Crystal & System & Theory & Remark & Result \\
\hline
a 6-atom Rh cluster on TiN(111), with a full layer of NH in the places of the next N & lowest form found, unreacted with the surface & RPBE & the same calculation in r2SCAN+rVV10 missed its lab check; rests on an intact structure that is metastable against reacting with the surface; an idealized termination & E$_b$ = [n E$_{adatom}$/slab − E$_{cluster}$/slab − (n − 1) E$_{slab}$]/n 1.26 eV; adatom detachment energy (one atom, final state an isolated adatom) 1.93 eV; formation energy per atom relative to the bulk metal 2.06 eV; per-atom atomization energy of the supported cluster, to free atoms and the bare surface 2.93 eV; E_4 + E_2 − E$_N$ (adsorbed clusters, N the total number of atoms) 3.06 eV; E_3 + E_3 − E$_N$ (adsorbed clusters, N the total number of atoms) 4.04 eV \\
Ru(0001)-supported Pt6 cluster & minimum-energy configuration found, non-reacted with the surface & r²SCAN+rVV10 & this method missed its lab check; a larger cell may hold a lower, longer shape & E$_b$ = [n E$_{adatom}$/slab − E$_{cluster}$/slab − (n − 1) E$_{slab}$]/n 0.45 eV; adatom detachment energy (one atom, final state an isolated adatom) 0.94 eV; formation energy per atom relative to the bulk metal 0.08 eV; per-atom atomization energy of the supported cluster, to free atoms and the bare surface 6.03 eV; E_4 + E_2 − E$_N$ (adsorbed clusters, N the total number of atoms) 1.32 eV; E_3 + E_3 − E$_N$ (adsorbed clusters, N the total number of atoms) 0.98 eV \\
4-atom Au cluster on the bare α-Al$_2$O$_3$(0001) surface & minimum-energy configuration found, non-reacted with the surface & PBEsol & the same calculation in r2SCAN+rVV10 missed its lab check; the flat form isn't level & E$_b$ = [n E$_{adatom}$/slab − E$_{cluster}$/slab − (n − 1) E$_{slab}$]/n 1.46 eV; adatom detachment energy (one atom, final state an isolated adatom) 2.04 eV; formation energy per atom relative to the bulk metal 1.26 eV; per-atom atomization energy of the supported cluster, to free atoms and the bare surface 2.47 eV; E_2 + E_2 − E$_N$ (adsorbed clusters, N the total number of atoms) 0.95 eV \\
Ru_4 cluster on uncovered β-Si$_3$N$_4$(0001) & minimum-energy configuration found, non-reacted with the surface & HSE06+D3(BJ)//r²SCAN+rVV10 & the same calculation in r2SCAN+rVV10 missed its lab check; the surface is metastable, as it has a lower form & E$_b$ = [n E$_{adatom}$/slab − E$_{cluster}$/slab − (n − 1) E$_{slab}$]/n -0.08 eV; per-atom atomization energy of the supported cluster, to free atoms and the bare surface 5.02 eV; E_2 + E_2 − E$_N$ (adsorbed clusters, N the total number of atoms) 0.23 eV \\
a 6-atom Ti cluster on a free monolayer of MoS2, with one top S in 16 missing & lowest form found, unreacted with the surface & HSE06+D3(BJ)//r²SCAN+rVV10 & the same calculation in r2SCAN+rVV10 missed its lab check; each separated part has a vacancy of its own; rests on an intact structure that is metastable against reacting with the surface; the flat form isn't level & E$_b$ = [n E$_{adatom}$/slab − E$_{cluster}$/slab − (n − 1) E$_{slab}$]/n -1.65 eV; E_4 + E_2 − E$_N$ (adsorbed clusters, N the total number of atoms) -1.40 eV \\
a 4-atom Ta cluster on bare GaN(10-10) & lowest form found, unreacted with the surface & PBEsol & the same calculation in r2SCAN+rVV10 missed its lab check; rests on an intact structure that is metastable against reacting with the surface; the flat form isn't level & E$_b$ = [n E$_{adatom}$/slab − E$_{cluster}$/slab − (n − 1) E$_{slab}$]/n 0.46 eV; adatom detachment energy (one atom, final state an isolated adatom) 1.34 eV; formation energy per atom relative to the bulk metal 1.93 eV; per-atom atomization energy of the supported cluster, to free atoms and the bare surface 7.00 eV; E_2 + E_2 − E$_N$ (adsorbed clusters, N the total number of atoms) 2.73 eV \\
Pt4 cluster on Pt(111) & minimum-energy configuration found, non-reacted with the surface & PBEsol & the same calculation in r2SCAN+rVV10 missed its lab check & E$_b$ = [n E$_{adatom}$/slab − E$_{cluster}$/slab − (n − 1) E$_{slab}$]/n 0.46 eV; adatom detachment energy (one atom, final state an isolated adatom) 0.58 eV; formation energy per atom relative to the bulk metal 0.96 eV; E_2 + E_2 − E$_N$ (adsorbed clusters, N the total number of atoms) 0.99 eV \\
Al_6 cluster on a 1T-PtSe$_2$ monolayer & minimum-energy configuration found, non-reacted with the surface & rev-vdW-DF2 & the same calculation in r2SCAN+rVV10 missed its lab check; a larger cell may hold a lower, longer shape; rests on an intact structure that is metastable against reacting with the surface & E$_b$ = [n E$_{adatom}$/slab − E$_{cluster}$/slab − (n − 1) E$_{slab}$]/n 0.36 eV; adatom detachment energy (one atom, final state an isolated adatom) 0.58 eV; formation energy per atom relative to the bulk metal 0.95 eV; per-atom atomization energy of the supported cluster, to free atoms and the bare surface 2.40 eV; E_4 + E_2 − E$_N$ (adsorbed clusters, N the total number of atoms) 0.91 eV; E_3 + E_3 − E$_N$ (adsorbed clusters, N the total number of atoms) 1.10 eV \\
Ir(111)-supported W4 cluster & minimum-energy configuration found, non-reacted with the surface & PBEsol & the same calculation in r2SCAN+rVV10 missed its lab check & E$_b$ = [n E$_{adatom}$/slab − E$_{cluster}$/slab − (n − 1) E$_{slab}$]/n 0.31 eV; adatom detachment energy (one atom, final state an isolated adatom) 0.33 eV; formation energy per atom relative to the bulk metal 1.42 eV; per-atom atomization energy of the supported cluster, to free atoms and the bare surface 7.72 eV; E_2 + E_2 − E$_N$ (adsorbed clusters, N the total number of atoms) 1.74 eV \\
Bi_3 cluster on the clean distorted cubic TaN(100) surface & minimum-energy configuration found, non-reacted with the surface & RPBE & the same calculation in r2SCAN+rVV10 missed its lab check; a soft, vacancy-free slab, unlike the real crystal & E$_b$ = [n E$_{adatom}$/slab − E$_{cluster}$/slab − (n − 1) E$_{slab}$]/n 0.44 eV; adatom detachment energy (one atom, final state an isolated adatom) 0.68 eV; per-atom atomization energy of the supported cluster, to free atoms and the bare surface 2.51 eV \\
Ni_3 supported on Si(100)(2×1)-H, two H per dimer (one on each dimer atom) & lowest-energy configuration found, surface reaction allowed & r²SCAN+rVV10 & this method missed its lab check; an atom lies within the surface; it reacts with the surface, and a lower structure may well be missing & E$_b$ = [n E$_{adatom}$/slab − E$_{cluster}$/slab − (n − 1) E$_{slab}$]/n -0.13 eV; formation energy per atom relative to the bulk metal 0.80 eV; per-atom atomization energy of the supported cluster, to free atoms and the bare surface 4.05 eV \\
6-atom Mo cluster on hydroxylated monoclinic HfO2(-111), with 2.3 terminal OH and 2.3 bridging OH per nm² & minimum-energy configuration found, non-reacted with the surface & r²SCAN+rVV10 & this method missed its lab check; rests on an intact structure that is metastable against reacting with the surface & E$_b$ = [n E$_{adatom}$/slab − E$_{cluster}$/slab − (n − 1) E$_{slab}$]/n 2.23 eV; adatom detachment energy (one atom, final state an isolated adatom) 3.05 eV; formation energy per atom relative to the bulk metal 2.43 eV; per-atom atomization energy of the supported cluster, to free atoms and the bare surface 3.55 eV; E_4 + E_2 − E$_N$ (adsorbed clusters, N the total number of atoms) 3.40 eV; E_3 + E_3 − E$_N$ (adsorbed clusters, N the total number of atoms) 3.76 eV \\
2-atom copper nucleus on the surface of monolayer WSe$_2$ & minimum-energy configuration found, non-reacted with the surface & PBEsol & the same calculation in r2SCAN+rVV10 missed its lab check & E$_b$ = [n E$_{adatom}$/slab − E$_{cluster}$/slab − (n − 1) E$_{slab}$]/n 0.53 eV; adatom detachment energy (one atom, final state an isolated adatom) 1.05 eV; formation energy per atom relative to the bulk metal 2.17 eV; per-atom atomization energy of the supported cluster, to free atoms and the bare surface 1.91 eV \\
Co_6/α-cristobalite SiO$_2$(101), F coverage 4.9 per nm² & minimum-energy configuration found, non-reacted with the surface & r²SCAN+rVV10 & this method missed its lab check & E$_b$ = [n E$_{adatom}$/slab − E$_{cluster}$/slab − (n − 1) E$_{slab}$]/n 2.29 eV; per-atom atomization energy of the supported cluster, to free atoms and the bare surface 2.57 eV \\
a 5-atom W cluster on Ta(110) & lowest form found, unreacted with the surface & r²SCAN+rVV10 & this method missed its lab check & E$_b$ = [n E$_{adatom}$/slab − E$_{cluster}$/slab − (n − 1) E$_{slab}$]/n 0.65 eV; adatom detachment energy (one atom, final state an isolated adatom) 0.69 eV; formation energy per atom relative to the bulk metal 1.21 eV; per-atom atomization energy of the supported cluster, to free atoms and the bare surface 7.14 eV; E_3 + E_2 − E$_N$ (adsorbed clusters, N the total number of atoms) 1.33 eV \\
ruthenium cluster (n = 4) on a bare TiC(100) substrate & minimum-energy configuration found, non-reacted with the surface & PBEsol & the same calculation in r2SCAN+rVV10 missed its lab check; a much lower form may have been missed & E$_b$ = [n E$_{adatom}$/slab − E$_{cluster}$/slab − (n − 1) E$_{slab}$]/n 1.07 eV; formation energy per atom relative to the bulk metal 1.44 eV; per-atom atomization energy of the supported cluster, to free atoms and the bare surface 6.33 eV; E_2 + E_2 − E$_N$ (adsorbed clusters, N the total number of atoms) 1.94 eV \\